Computed values

When a surface Zr atom (bonded to 6 O; 1.4 Å below the surface's top heavy atom; one of 9 alike) of bare monoclinic ZrO2(-111) is calculated with r2SCAN ΔSCF on r2SCAN+rVV10 geometries (remark: its lab check passed, but had no case like this; less sure for a transition metal in a compound), the Zr 3d5/2 relative binding energy (substrate line set to zero) is 0.02 eV, the initial-state Zr 3d5/2 chemical shift referenced to the substrate signal is -0.08 eV and the relaxation contribution to the Zr 3d5/2 chemical shift with respect to the substrate peak is 0.10 eV.